{"compound": "amorphous In40Sn37Ga23 oxide", "method": "r2SCAN with HSE06's shift", "remark": "a learned potential made the glass", "n (λ = 633 nm)": 2.063}
{"compound": "LaHfZrOx glass (La:Hf:Zr = 63:21:16)", "method": "r2SCAN", "remark": "a learned potential made the glass", "εs": 23.0}
{"compound": "amorphous Si50La37Al13 oxide", "method": "HSE06", "remark": "a learned potential made the glass", "calculated E_gap (incl. tail states) [eV]": 5.76}
{"compound": "Sn–Sb–Se glass (8 at.% Sn, 27 at.% Sb and 65 at.% Se)", "method": "r2SCAN", "remark": "a learned potential made the glass", "εs": 22.8}